First-principles data

At the DD-r²SCAN level, Os at the Zr position (Os_{Zr}) in monoclinic ZrO2 in P2_1/c (in its lowest form at each charge) (remark: the supercell may bias an open shell's anisotropy; not checked against measurements) shows a dE_f/dε for biaxial strain in the (001) plane, tension positive, q = 0 of 103 meV/% and a ∂E_form/∂ε for [100] uniaxial loading with free lateral relaxation, tensile strain positive, charge 0 of 2 meV/%. At the DFT (r2SCAN) level, W at the Al position (W_{Al}) in sapphire (Al2O3) (in its lowest form at each charge) (remark: the supercell may bias an open shell's anisotropy; not checked against measurements) shows a change in formation energy per unit tensile biaxial strain in the (001) plane for charge state +1 with the Fermi level at the valence band maximum of -140 meV/%, a lowest slope of formation energy vs. tensile strain among defect orientations, uniaxial stress along [100], charge +1, Fermi level at the valence band maximum of -49 meV/% and a maximum strain derivative of the defect formation energy over orientations, uniaxial tension along [100], charge state +1, Fermi level at the VBM of -49 meV/%. At the DFT (r2SCAN) level, Cu at the Hf position (Cu_{Hf}) in ordered Hf0.5Zr0.5O2 in Pc (an ordered alloy, in its lowest form at each charge) (remark: the supercell may bias an open shell's anisotropy; not checked against measurements) shows a change in formation energy per unit tensile biaxial strain in the (001) plane for charge state -1 with the Fermi level at the valence band maximum of 36 meV/% and a formation energy change per unit tensile strain under [100] uniaxial stress, q = -1, EF at the valence band maximum of 18 meV/%. At the DFT (r2SCAN) level, N on O's site next to Si on Ga's site in InGaZnO4 in P2/m (with its cations ordered, in its lowest form at each charge) (remark: the supercell may bias an open shell's anisotropy; not checked against measurements) shows a change in formation energy per unit tensile biaxial strain in the (001) plane for charge state +1 with the Fermi level at the valence band maximum of 146 meV/% and a formation energy change per unit tensile strain under [100] uniaxial stress, q = +1, EF at the valence band maximum of 30 meV/%. At the DD-r²SCAN level, a pair made of Si at the Hf position and an O self-interstitial (Si_{Hf}–O_{i}) in baddeleyite-type HfO2 (in its lowest form at each charge) (remark: the supercell may bias an open shell's anisotropy; not checked against measurements) shows a change in formation energy per unit tensile biaxial strain in the (001) plane for charge state +1 with the Fermi level at the valence band maximum of 142 meV/% and a formation energy change per unit tensile strain under [100] uniaxial stress, q = +1, EF at the valence band maximum of 72 meV/%. According to hybrid DFT (HSE06), Al at the Si position (Al_{Si}) in β-Si3N4 (in its lowest form at each charge) (remark: the supercell may bias an open shell's anisotropy; not checked against measurements) has a dE_f/dε for biaxial strain in the (001) plane, tension positive, q = 0 of -173 meV/%, a rate of change of the formation energy with uniaxial-stress tensile strain along [100], q = 0, lowest value over orientations of -66 meV/% and a maximum ∂E_form/∂ε over orientations, uniaxial tension along [100] with lateral relaxation, charge state 0 of -28 meV/%. At the DFT (r2SCAN) level, Co at the In position (Co_{In}) in bixbyite In2O3 in Ia-3 (in its lowest form at each charge) (remark: the supercell may bias an open shell's anisotropy; not checked against measurements) shows a minimum dE_f/dε over defect orientations for biaxial tensile strain in the (001) plane, q = -1, EF at the VBM of 41 meV/%, an upper bound over defect orientations of the formation energy change per unit tensile biaxial strain in the (001) plane, charge -1, Fermi level at VBM of 45 meV/%, a lowest slope of formation energy vs. tensile strain among defect orientations, uniaxial stress along [110], charge -1, Fermi level at the valence band maximum of 14 meV/% and a maximum strain derivative of the defect formation energy over orientations, uniaxial tension along [110], charge state -1, Fermi level at the VBM of 18 meV/%. According to hybrid DFT (HSE06), Cr at the Mg position (Cr_{Mg}) in rocksalt MgO (in its lowest form at each charge) (remark: the supercell may bias an open shell's anisotropy; not checked against measurements) has a minimum dE_f/dε over defect orientations for biaxial tensile strain in the (001) plane, q = +2, EF at the VBM of -14 meV/%, an upper bound over defect orientations of the formation energy change per unit tensile biaxial strain in the (001) plane, charge +2, Fermi level at VBM of -5 meV/%, a lowest slope of formation energy vs. tensile strain among defect orientations, uniaxial stress along [110], charge +2, Fermi level at the valence band maximum of -6 meV/% and a maximum strain derivative of the defect formation energy over orientations, uniaxial tension along [110], charge state +2, Fermi level at the VBM of -3 meV/%. At the hybrid DFT (HSE06) level, a pair made of As at the Si position and F at the O position (As_{Si}–F_{O}) in quartz (SiO2) in P3_221 (in its lowest form at each charge) (remark: not checked against measurements) shows a change in formation energy per unit tensile biaxial strain in the (001) plane for charge state -2 with the Fermi level at the valence band maximum of -76 meV/%, a lowest slope of formation energy vs. tensile strain among defect orientations, uniaxial stress along [100], charge -2, Fermi level at the valence band maximum of -74 meV/% and a maximum strain derivative of the defect formation energy over orientations, uniaxial tension along [100], charge state -2, Fermi level at the VBM of -1 meV/%. At the DD-r²SCAN level, a pair made of Mg at the Ga position and an interstitial H atom (Mg_{Ga}–H_{i}) in monoclinic Ga2O3 (in its lowest form at each charge) (remark: the supercell may bias an open shell's anisotropy; not checked against measurements) shows a change in formation energy per unit tensile biaxial strain in the (001) plane for charge state +1 with the Fermi level at the valence band maximum of -107 meV/% and a formation energy change per unit tensile strain under [100] uniaxial stress, q = +1, EF at the valence band maximum of -46 meV/%.